non-crystalline In–Ga–Zn oxide with [In]:[Ga]:[Zn] = 1:3:6, 12 non-hydroxyl O atoms (those within 4 Å of the defect) at interstitial H (charge -1; as a hydroxyl; nearest metals Ga at 2.3 Å, Zn at 2.4 Å, Zn at 2.7 Å, Zn at 2.8 Å and In at 3.0 Å) by r2SCAN (remark: not checked against measurements; a learned potential made the glass; metals trap two of the electrons, and in HSE06 such forms are almost never as stable as charge +1; without the cell's charged background, about 0.2 eV higher per unit of positive charge) → site-averaged initial-state O 1s CLBE shift relative to the same sites without the defect 0.17 eV
ordered Hf0.5Zr0.5O2 [Pc, monoclinic], nitrogen dopant on an oxygen site, polar orthorhombic phase, Hf and Zr in alternate (001) planes, charge +1, at a 3-fold site of O, C1 symmetry, atom: the defect's N, with 1 O, 2 Hf and 2 Zr as neighbours by r2SCAN → on-site force constant along the stiffest axis (all other atoms fixed) 23.9 eV/Å², middle eigenvalue of the on-site force-constant matrix with all other atoms held fixed 15.0 eV/Å², self-force constant along the softest principal axis with the rest of the lattice frozen 9.10 eV/Å²
bare Co(0001) versus amorphous SiO2 with 4.1 OH per nm², initial uptake of HfCl4 after the inhibitor bis(dimethylamino)dimethylsilane (100 Pa; a full layer wherever it stays), precursor at 10 Pa by transition-state theory on rev-vdW-DF2//r²SCAN+rVV10 (no better than guessing on published processes) (remark: this method missed its lab check on sticking probabilities; first steps on ideal surfaces, not a film's selectivity; one patch of a glass that a learned potential made; the slab has a lower form; this approach missed its lab check on selectivity; uptake on Co(0001) may be too high; uptake on SiO2 is rough) → log10 uptake rate on Co(0001) minus log10 uptake rate on SiO2 at 150 °C 1.6, log10 uptake rate on Co(0001) minus log10 uptake rate on SiO2 at 250 °C 2.2
α-quartz SiO2 [P3221], Pt on Si's site, in its lowest form at each charge by HSE06 (remark: the spin is unsure; not checked against measurements) → trap level E_t − E_v (+/0) 1.24 eV, pressure derivative of the (+1/0) level position above the valence-band maximum 171 meV/GPa, pressure dependence of the (+1/0) level depth below E_C, d(E_C − E_T)/dP -66 meV/GPa
monoclinic HfO2 [P21/c, monoclinic], complex of a lanthanum dopant on a hafnium site and a hydrogen interstitial, charge -1, spin 1/2, about C1 symmetry, nucleus: H with 1 O at 0.98 Å, 1 Hf at 2.37 Å and 1 La at 2.83 Å, part of the defect, 2.37 Å from the atom with the most spin by r²SCAN on HSE06 geometries (remark: this charge is never the stable one) → ¹H Fermi contact coupling 6.97 MHz, ¹H anisotropic hyperfine constant b (A∥ = a + 2b) 2.04 MHz, ∫(ρ↑ − ρ↓) dV over the atom's Voronoi cell 0.011 electrons
N at the Σ11 (113)[1-10] STGB of Rh (fcc), interstitial, 1.19 solute atoms per nm² by PBEsol + Landauer transport (remark: the same calculation in r2SCAN missed its lab check on pure metals' clean boundaries; may not be converged) → RA_doped − RA_clean 0.040 fΩ m², RA 0.241 fΩ m², mean electron reflectivity 36.1 %, areal Landauer conductance 1.499 ×10¹⁵ S/m²
Al3Sc [Pm-3m, cubic], freestanding 0.43 nm (110) film, 3 atomic layers, both faces Al-terminated, 300 K, current along [1-10] by r2SCAN (remark: not checked against measurements; magnetic here, unlike the bulk, perhaps spuriously; functionals differ widely on its moments) → width-normalised ballistic conductance for a chemical potential shift of -0.2 eV 3.50 G₀/nm, width-normalised ballistic conductance for a chemical potential shift of -0.1 eV 3.26 G₀/nm, width-normalised ballistic conductance for a chemical potential shift of +0.1 eV 2.91 G₀/nm, width-normalised ballistic conductance for a chemical potential shift of +0.2 eV 2.75 G₀/nm
otherwise bare Si(001)-(2×1), reaction PHC(CH3)3* → PC(CH3)3* + H* (decomposition of an adsorbed fragment; the group's H moves to a surface Si atom that is three or more bonds from its site, and its P atom bonds to a surface Si atom that is two bonds from its site) at the two atoms of one dimer (Si-PHC(CH3)3 and Si-H), 2.36 nm² cell by transition-state theory on r²SCAN+rVV10 (remark: this method missed its lab check on barriers) → common logarithm of the reaction rate constant over the barrier (s⁻¹) at T = 400 °C 6.4, common logarithm of the reaction rate constant over the barrier (s⁻¹) at T = 600 °C 7.8, common logarithm of the reaction rate constant over the barrier (s⁻¹) at T = 800 °C 8.8, common logarithm of the reaction rate constant over the barrier (s⁻¹) at T = 1000 °C 9.4